| compound | space group | functional | result |
|---|---|---|---|
| ordered Rb0.5Li0.5CuCl2 | I222 | r²SCAN+rVV10 | m_e* along a 0.54 mₑ; electron effective mass along [010] 0.59 mₑ; m_e* along c 0.88 mₑ |
| CsS6TaU | P312 | r²SCAN+rVV10 | electron mass m* in the basal (ab) plane 43 mₑ |
| As2Cs2InK | Ibam | r²SCAN+rVV10 | m_e* along c 0.18 mₑ; m_e* along a 0.18 mₑ; electron effective mass along [010] 0.23 mₑ |
| ZnMnTeO6 | P-31c | r²SCAN+U | electron mass m* in the basal (ab) plane 2.3 mₑ; m_e* along c 3.7 mₑ |
| NaYSiS4 | P21/m | r2SCAN | electron effective mass along [010] 0.67 mₑ; m_e* at 6° from a 0.85 mₑ; conduction-band effective mass at 6° from the normal to the (001) plane 7.8 mₑ |
| NdNpO6Sc | P-31c | r2SCAN | electron mass m* in the basal (ab) plane 17 mₑ; m_e* along c 28 mₑ |
| chalcopyrite AgAlS2 | I-42d | r2SCAN | electron mass m* in the basal (ab) plane 0.25 mₑ; m_e* along c 0.25 mₑ |
| Ca2CrN4Zn | Pmn2_1 | r2SCAN | m_e* along a 0.74 mₑ; m_e* along c 1.0 mₑ; electron effective mass along [010] 6.2 mₑ |
| KCa2(HPO4)(H2PO4)3·2H2O | P1 | r2SCAN | electron effective mass m_e* (16° off the b-axis) 0.52 mₑ; m_e* at 11° from a 0.53 mₑ; conduction-band effective mass at 7° from the normal to the (001) plane 0.61 mₑ |
| MnSnF6 | P312 | r²SCAN+U | electron mass m* in the basal (ab) plane 0.62 mₑ; m_e* along c 0.58 mₑ |
| potassium hexaiodoplatinate | P4/mnc | r²SCAN+rVV10 | electron mass m* in the basal (ab) plane 0.77 mₑ; m_e* along c 0.69 mₑ |
| BLi3O8P2 | P-1 | r2SCAN | conduction-band effective mass at 17° from the normal to the (001) plane 0.57 mₑ; electron effective mass m_e* (18° off the b-axis) 0.63 mₑ; m_e* at 24° from a 0.68 mₑ |
| MnO5PbPu | C2/c | r²SCAN+U | electron effective mass along [010] 5.6 mₑ; effective mass of electrons at an angle of 7° to the normal of the (100) plane 6.4 mₑ; conduction-band effective mass at 7° from the c axis 7.1 mₑ |
| C10H10O3 | P-1 | r²SCAN+rVV10 | effective mass of electrons at an angle of 33° to the normal of the (100) plane 1.9 mₑ; conduction-band effective mass at 26° from [1−1−1] 5.8 mₑ; conduction-band effective mass at 18° from the c axis 15 mₑ |
| Mo2Se6W | P3m1 | r²SCAN+rVV10 | electron mass m* in the basal (ab) plane 0.66 mₑ; m_e* along c 0.95 mₑ |
| BaO9Pu2Rb3 | Cm | r2SCAN | electron effective mass along [010] 3.6 mₑ; effective mass of electrons at an angle of 5° to the normal of the (100) plane 21 mₑ |
| CaNiSc4O8 | R3m | r²SCAN+U | electron mass m* in the basal (ab) plane 1.6 mₑ; m_e* along c 2.0 mₑ |
| C8H14O12Zn | P-1 | r²SCAN+rVV10 | electron effective mass m_e* (7° off the b-axis) 1.9 mₑ; m_e* at 7° from a 3.2 mₑ; conduction-band effective mass at 2° from the normal to the (001) plane 46 mₑ |
| C32H22As2N4O2 | P-1 | r²SCAN+rVV10 | m_e* along a 4.7 mₑ |
| Ba2O5Tl2 | Pnma | r2SCAN | electron effective mass along [010] 0.78 mₑ; m_e* along c 1.2 mₑ; m_e* along a 1.4 mₑ |
| Ba2FrNb3O10 | P4/mmm | r2SCAN | electron mass m* in the basal (ab) plane 0.31 mₑ |
| Bi2Pb3Se4Te2 | R-3m | r²SCAN+rVV10 | electron mass m* in the basal (ab) plane 0.13 mₑ; m_e* along c 0.30 mₑ |
| F7K3Pt | P4/mbm | r2SCAN | m_e* along c 2.1 mₑ |
| Ba4Mo3O12Y | Immm | r²SCAN+U | m_e* along a 0.80 mₑ |